DFT results

1. dmap adsorbed on Al/Ni-terminated NiAl(110) precovered with 2.4 dmap per nm², 1.64 nm² cell, dmap: 1-dimethylamino-2-propoxide: r²SCAN+rVV10//rev-vdW-DF2 (remark: the same calculation in rev-vdW-DF2 missed its lab check on clean surfaces; the layer rearranges into a higher form than its reference, and a lower one may exist; the layer has a lower arrangement that the search missed; the clean surface's cell may differ in width) change in adsorption energy from the clean surface (positive if weaker) 1.31 eV
2. amorphous In-Zn oxide (In:Zn = 1:3), O atom (neighbours Zn at 1.90 Å (which has 4 O), Zn at 1.95 Å (4 O), Zn at 1.97 Å (4 O), Zn at 2.05 Å (4 O)), defect-free, quenched sample 7, 1 eV broadening, energy scale calibrated to ZnO's measured peak: r²SCAN with half a core hole (remark: not checked against measurements; a learned potential made the glass) peak cross-section of the O K-edge absorption (1st of 3 peaks) 1.09 Mb, peak cross-section of the O K-edge absorption (2nd of 3 peaks) 1.03 Mb, peak cross-section of the O K-edge absorption (3rd of 3 peaks) 0.73 Mb
3. c-boron nitride, B self-interstitial, charge +1, D2d symmetry, local vibrational mode: the highest of 2, mainly a stretch of B-B: DFT (r2SCAN) harmonic wavenumber 1734 cm-1, harmonic wavenumber (¹⁰B in place of ¹¹B at the defect's B) 1775 cm-1, harmonic wavenumber (¹⁰B in place of ¹¹B at a B 1.42 Å from the defect's B) 1775 cm-1
4. bare MgO(100) surface, N atom (bonded to 2 C and Zr, and to Mg of the surface; N-C 1.46 Å, N-Zr 2.09 Å, N-surface Mg 2.45 Å) of intact adsorbed Zr(NMe2)4, surface coverage 0.71 nm⁻²: r²SCAN+rVV10 height above the adsorbate-free surface's top heavy atom 2.4 Å
5. indium gallium oxide (amorphous, 1 In per 5 Ga), O atom (bonded to 3 Ga at 1.83 to 1.91 Å), sample 4, generated by quenching, no defect introduced: LAK on r²SCAN geometries (remark: such values missed their lab check; a learned potential made the glass) quadrupole coupling C_Q of ¹⁷O 4.77 MHz
6. indium zinc oxide (amorphous, 1 In per 2 Zn), Zn atom (neighbours O at 1.83, 1.83 and 2.00 Å; nearest metal Zn at 2.98 Å; 2.14 Å from the defect) at an O vacancy (charge +2; the missing O was bonded to 1 In and 3 Zn; nearest metals Zn at 2.1 Å, Zn at 2.3 Å, In at 2.6 Å, Zn at 2.9 Å and Zn at 2.9 Å): HSE06 on r²SCAN geometries (remark: such values missed their lab check; a learned potential made the glass) quadrupole coupling C_Q of ⁶⁷Zn 52.2 MHz, field-gradient asymmetry η 0.81
7. clean Ni(111), surface Ni atom (bonded to 9 Ni, and to O and C of the adsorbate; 0.1 Å above the adsorbate-free surface's top heavy atom; one of 2 alike) beside reacted Mo(CO)6 (split into C5MoO5 (on Ni) and CO (on Ni)), surface coverage 1.20 nm⁻²: r²SCAN on r²SCAN+rVV10 geometries (remark: other products may be lower) Bader charge of Ni (ground state) 0.22 e, Bader charge of Ni (with the core hole, counting its charge) 0.32 e, local spin moment of Ni (ground state) 0.77 μB, local spin moment of Ni (with the core hole) -0.04 μB
8. magnesium aluminate spinel, Rh substitutional on Mg: r²SCAN with HSE06 band edges (remark: less sure for a partly filled d or f shell; the host's gap may be too narrow) transition level above valence band (+2/+1) 1.60 eV, transition level below conduction band (+2/+1) 5.58 eV, transition level above valence band (+1/0) 2.49 eV, transition level below conduction band (+1/0) 4.69 eV, transition level above valence band (0/-1) 5.48 eV, transition level below conduction band (0/-1) 1.70 eV
9. zinc-blende GaAs (F-43m), O on As's site next to Sn on Ga's site, in its lowest form at each charge: DFT (r2SCAN) (remark: the pair may not be bound; one charge would lose its carrier to a band) transition level above valence band (+2/0) -0.01 eV, pressure coefficient of the transition level's height above the valence band (+2/0) -35 meV/GPa, pressure coefficient of the transition level's depth below the conduction band (+2/0) 146 meV/GPa
10. AlN(10-10) surface with each top-layer Al capped by one OH and each top-layer N by one H, band of the O-H stretch of weakly hydrogen-bonded OH bonded to Al (one mode per cell) at the reacting site after the step O-H* + Hf(NMe2)4 → O-Hf(NMe2)3* + HNMe2, cell area 0.9 nm²: rev-vdW-DF2 (remark: the product may have lower forms) mean length of the stretching bonds 0.972 Å
11. As at the Al site near the cation-terminated In0.5Ga0.5As(001) interface with Al2O3 on top, 5.8 Å into the amorphous Al2O3 from interface 1, the upper cation-terminated (001) face of In0.5Ga0.5As against Al2O3, at a site bonded to 5 O: hybrid DFT (HSE06) (remark: one site in one model) net spin moment (charge state +1) 1 μB, length of the As atom's shortest bond, to O (charge state +1) 1.812 Å, intrinsic atomic orbital (IAO) charge of the As atom (charge state +1) 1.65 e, largest Hirshfeld spin of one atom, on As (charge state +1) 0.34 μB
12. amorphous In-Ga-Zn oxide (In:Ga:Zn = 1:1:4), Zn atom (bonded to 4 O; 3.40 Å from the defect) at interstitial H (charge -1; as a hydroxyl; nearest metals Ga at 2.5 Å, Zn at 2.6 Å, Zn at 2.6 Å, Zn at 2.9 Å and Ga at 2.9 Å): LAK on r²SCAN geometries (remark: such values missed their lab check; a learned potential made the glass; it may ionize in a larger cell; metals trap two of the electrons, and in HSE06 such forms are almost never as stable as charge +1) quadrupole coupling C_Q of ⁶⁷Zn -13.7 MHz
13. La2Si2O7 glass, one triplet O2 molecule, site of lowest insertion energy in one supercell, nearest atom of the unperturbed glass 1.63 Å from its center, tightest contact O–O 2.64 Å, thermal motion neglected: r²SCAN+rVV10 (remark: a learned potential made the glass; bonds of the glass change; the search can miss sites where the gas takes an electron or reacts) harmonic wavenumber of the guest with the glass held still (highest mode) 1510 cm-1, harmonic wavenumber of the guest with the glass held still (2nd highest mode) 190 cm-1, harmonic wavenumber of the guest with the glass held still (3rd highest mode) 180 cm-1, harmonic wavenumber of the guest with the glass held still (4th highest mode) 150 cm-1, harmonic wavenumber of the guest with the glass held still (5th highest mode) 100 cm-1, harmonic wavenumber of the guest with the glass held still (6th highest mode) 90 cm-1
14. the transition state for diffusion of F into the Mo(100) surface, 1.3 F atoms/nm², between its most stable site up to 2.15 Å deep and that 2.15 to 4.3 Å deep: rev-vdW-DF2 vibrational frequency of F in the fixed host (lower of two modes across the path) 466 cm⁻¹, vibrational frequency of F in the fixed host (higher of two modes across the path) 627 cm⁻¹
15. ZnSe (zinc selenide), Nb substitutional on Zn: DD-RSH-CAM distance from the Nb atom to its nearest neighbour, Se (charge +3) 2.40 Å, displacement of the Nb atom from the lattice site (charge +3) 0.07 Å, distance from the Nb atom to its nearest neighbour, Se (charge +2) 2.46 Å, displacement of the Nb atom from the lattice site (charge +2) 0.07 Å, distance from the Nb atom to its nearest neighbour, Se (charge +1) 2.53 Å, displacement of the Nb atom from the lattice site (charge +1) 0.06 Å
16. ferroelectric lithium niobate (No. 161), interstitial K atom: r²SCAN with HSE06 band edges (remark: a lower state may be missing; a further charge may be stable) lowest stable charge 0.00 e
17. HfF4 (-111), ligand transfer F* + AlCl(CH3)2 → Cl* + AlF(CH3)2, which hands Cl to a top Hf atom (originally bonded to 6 F), 1.78 nm² surface cell: ωB97M-V//r²SCAN+rVV10 (remark: not checked against measurements) adsorption energy before reaction (negative if bound) -1.70 eV, reaction energy (from the separated reactants to the separated products) -0.02 eV, reaction energy (from the separated reactants to the adsorbed products, before desorption) -1.67 eV, desorption energy of the gaseous product 1.65 eV
18. β-phase Si3N4 (0001) surface with areal densities of 6.0 NH2/nm² and 6.0 NH/nm², band of the scissor of NH2 bonded to Hf and Si (mixed with the scissor of NH2 bonded to Hf; 3 modes per cell) at the reacting site before the step N-HfCl(NH2)2* + NH3 → N-Hf(NH2)3* + HCl (earlier: HfCl4 binds at N-H and loses Cl as HCl, then NH3 replaces the grafted group's Cl with NH2, releasing HCl (twice)), cell area 1.5 nm²: r²SCAN+rVV10 (remark: such values missed their lab check in r2SCAN+rVV10) harmonic wavenumber (intensity-weighted mean) 1574 cm-1, harmonic wavenumber with D in place of H 1167 cm-1
19. unpassivated (110) face of rutile-structured SnO2, ordered monolayer of the thiol C12H10S (R-SH → RS* + H*, R = biphenyl-4-yl, H* on a surface anion), Γ = 3.11 molecules nm⁻², 2/cell: r²SCAN+rVV10 on rev-vdW-DF2 geometries (remark: this kind of calculation missed its lab check; sensitive to the slab's thickness; such changes were mostly too negative) change in work function on coating (the step in the vacuum level, with no band bending) -1.21 eV
20. wurtzite-structure GaN containing 4.17 at.% beryllium and 4.17 at.% hafnium relative to total cations, cell and ions relaxed to zero stress, one Ga44Be2Hf2N48 SQS cell, single ferroelectric domain: r²SCAN+rVV10 (remark: this method missed its lab check) piezoelectric constant d33 3.0 pm/V, piezoelectric constant d31 -1.5 pm/V, piezoelectric constant d15 -3.1 pm/V, piezoelectric constant d33,f of a clamped film (along c) 2.21 pm/V
21. clean Rh(111), ordered monolayer of the phosphonic acid C6H6F9O3P (R-PO(OH)2 → RPO3H* + ½ H2, R = 1H,1H,2H,2H-perfluorohexyl), Γ = 2.3 molecules nm⁻², 1/cell: rev-vdW-DF2 (remark: this kind of calculation missed its lab check; such changes were mostly too negative) change in work function on coating -0.54 eV
22. clean W(110), C atom (bonded to 3 C, and to W of the surface) of intact adsorbed benzaldehyde, surface coverage 0.88 nm⁻²: RPBE ΔSCF on r²SCAN+rVV10 geometries (remark: its lab check passed, but had no case like this) core-level C 1s binding energy (from the Fermi level, calibrated to one measured line) 284.54 eV
23. cubic scandium oxide (No. 206), Re substitutional on Sc, 8a site, CN = 6 (O), d_avg = 2.12 Å: r²SCAN with HSE06 band edges highest stable charge 4 e, lowest stable charge -2 e
24. In on Si's site near the interface of amorphous SiO2 on amorphous InGaZnO4, 0.3 Å into the amorphous SiO2 from interface 2, at a site bonded to 4 O: TASK (remark: one site in one model; one charge is only metastable; involves a charge at which the stack's own anions bond to each other; the same calculation in HSE06 missed its lab check) transition level above valence band of amorphous InGaZnO4 (+1/0) -0.95 eV
25. bare InAs(110) surface, surface In atom (bonded to 3 As, and to N of the adsorbate; 0.2 Å below the adsorbate-free surface's top heavy atom) beside the adsorbed product of the step NH3 → NH2* + H* (NH3 dissociates at a bond to H), surface coverage 0.64 nm⁻²: HSE06 ΔSCF on r²SCAN+rVV10 geometries (remark: its lab check passed, but had no case like this; its calibration, in a metal, may not carry over; the product may have lower forms) core-level In 3d5/2 binding energy (from the vacuum level of the adsorbate-free surface, calibrated to one measured line) 448.69 eV
26. clean m-ZrO2(-111), reaction Zr(tfac)* + Htfac(g) → Zr(tfac)2* + H* (on O) (tfac = trifluoroacetylacetonate) at a top Zr atom (originally bonded to 6 O), 1.33 nm² surface cell: rev-vdW-DF2//r²SCAN+rVV10 (remark: not checked against measurements; a state may be metastable) reaction energy of the ligand's uptake -1.88 eV
27. monoclinic gallium oxide, defect pair of a S substitutional on O and a Zn substitutional on Ga, charge 0, spin 1/2, on the Ga site with 4 O at a mean 1.84 Å and the O site with 3 Ga at a mean 1.91 Å, about Cs symmetry, nucleus: Ga with 5 O at 1.94 to 2.12 Å and 1 S at 2.32 Å, 2.32 Å from the atom with the most spin, mean of 2 alike: PBEsol on HSE06 geometries (remark: this charge is never the stable one; the sign means little, as η is near 1) quadrupole coupling eQVzz/h of ⁶⁹Ga -10.2 MHz
28. wurtzite-structure AlN containing 16.7 at.% zinc and 16.7 at.% silicon relative to total cations, (0001)-oriented film at 0% epitaxial strain, biaxial, one Al32Zn8Si8N48 special quasirandom structure, uniform switching through the hexagonal layered (h-BN-type) phase: r²SCAN+rVV10 (remark: not checked against measurements) switching barrier 509.4 meV per formula unit, energy of the reversed state relative to the start, with the dopants left in place 0.0 meV per formula unit, spontaneous polarization (half the charge switched along c) 138.2 μC/cm²
29. the aqueous cleavage of the Si-O bond of Si(CH3)2-O in the ring Si(CH3)2O(SiH2O) (a cluster model of a low-k organosilicate) by water (helped by H3PO4), 3 further explicit waters, etchant at 1 mol/L, associative path: PBE0-D3(BJ)/SMD//B3LYP-D4 (remark: this method missed its lab check; the change with temperature is unreliable) log10 of the Eyring rate per bond in s⁻¹ (80 °C, 1 mol/L of etchant) 4.7, log10 of the Eyring rate per bond in s⁻¹ (160 °C, 1 mol/L of etchant) 4.4
30. protolysis MoOF4 + CH3CH(CH3)OH → MoO(CH3CH(CH3)O)F3 + HF (gas phase): transition-state theory with Eckart tunneling on ωB97M-V//ωB97X-D3(BJ) (remark: this method missed its lab check on rates) log10 of the rate constant in cm³ molecule⁻¹ s⁻¹ (100 °C, high-pressure limit) -15.5, log10 of the rate constant in cm³ molecule⁻¹ s⁻¹ (200 °C, high-pressure limit) -15.5, log10 of the rate constant in cm³ molecule⁻¹ s⁻¹ (300 °C, high-pressure limit) -15.4, log10 of the rate constant in cm³ molecule⁻¹ s⁻¹ (400 °C, high-pressure limit) -15.3
31. low quartz (silica), defect pair of a S substitutional on O and an O vacancy, charge +1, spin 1/2, about C1 symmetry, nucleus: S with 2 Si at 2.10 Å, part of the defect, 2.1 Å from the atom with the most spin: hybrid DFT (HSE06) (remark: this charge is never the stable one; the isotropic part lacks core polarization) principal ³³S hyperfine value (smallest in size) 51.4 MHz, principal ³³S hyperfine value (middle in size) 51.6 MHz, principal ³³S hyperfine value (largest in size) 83.9 MHz
32. gas-phase dissociative ionization e⁻ + PtCpMe3 → PtCpMe2⁺ + CH3 + 2 e⁻: PBE0-D3(BJ)//ωB97X-D3(BJ) (remark: not checked against measurements) thermochemical threshold energy at 0 K 9.08 eV